First-principles data

crystal; space group; theory; computed least direct gap [eV]; computed band gap with spin-orbit coupling [eV]
C4H4Br2O2; Pbca, no. 61; HSE; 3.27; 3.27
AuNaI2; R-3m, no. 166; r2SCAN+rVV10; 3.06; 2.41